[r2SCAN+rVV10] CaInAlTe4 (space group I-4): enthalpy of formation = -0.81 eV atom⁻¹
[DFT (PBE)] LaSn2 (space group I4_1/amd): D_calc = 7.07 g/cm^3, energy relative to the most stable decomposition products = 13 meV atom⁻¹, E_coh = 4.19 eV atom⁻¹, electronic density of states at the Fermi level N(E_F) = 0.60 per eV per atom
[DFT (r2SCAN)] NaTi2Se3 (space group P-3m1): enthalpy of formation = -1.31 eV atom⁻¹
[r2SCAN+rVV10] LiHgVO4 (space group P-42_1m): magnetic moment = 0.00 μB per atom